DFT results

PBEsol on r²SCAN+rVV10 geometries run on slab model of the orthorhombic Pca21 Hf0.5Zr0.5O2 (111) surface (free-standing, 5 cation layers), spontaneous polarization along c, Hf/Zr/Hf/Zr plane sequence, top and bottom surfaces each with 4 HF added per 45 Å² (remark: not checked against measurements; some molecules are loosely bound and turn easily; sensitive to the arrangement of H) finished: vacuum-level shift on going from the negatively to the positively polarised face = -2.99 eV
r²SCAN+rVV10 run on a free-standing (001) film of 6 cation layers cut from polar orthorhombic (Pca21) HfO2, polar axis c, with 2 × (OH⁻ added on the positive face and H⁺ added on the negative face) per 26 Å² cell, faces named by its polarization as cut (remark: not checked against measurements; the film left that phase as it relaxed, and what it became depends on the search; sensitive to the arrangement of H) finished: vacuum-level shift on going from the negatively to the positively polarised face = 0.00 eV
r²SCAN+rVV10 run on slab model of the orthorhombic Pca21 ZrO2 (111) surface (free-standing, 5 cation layers), c as the polar axis, uptake of 3 HCl per surface in a 46 Å² cell (remark: not checked against measurements; it may have no barrier to the lower form; sensitive to the arrangement of H; only metastable) finished: vacuum-level shift on going from the negatively to the positively polarised face = -2.01 eV, ionisation potential shift relative to the clean slab (measured from the bulk valence band maximum, averaged over the two faces) = 0.65 eV